r2SCAN ΔSCF on r2SCAN+rVV10 geometries predicts that a surface Al atom (bonded to 4 O; 3.0 Å below the adsorbate-free surface's top heavy atom) beside reacted Zr(NEtMe)4 (turned into C12H33N4Zr (with H from the slab, on O)) on a-Al2O3 functionalized with OH at 7.2 groups/nm² (coverage 0.45 per nm²) (remark: its lab check passed, but had no case like this; one small patch, and a learned potential made the glass; the surface is metastable, as it has a lower form; its calibration, in a metal, may not carry over; other products may be lower) has a core-level Al 2p3/2 binding energy (from the vacuum level of the adsorbate-free surface, calibrated to one measured line) of 79.28 eV.
r2SCAN ΔSCF on r2SCAN+rVV10 geometries gives an Al atom (bonded to C, and to 3 Mo of the surface) of intact adsorbed AlHMe2 on bare Mo(110) slab (coverage 0.89 per nm²) (remark: its lab check passed, but had no case like this; partly dissociated, with a bond stretched by over 18%; its calibration, in a metal, may not carry over; at best metastable, as a reacted form is lower) a core-level Al 2p3/2 binding energy (from the Fermi level, calibrated to one measured line) of 72.58 eV.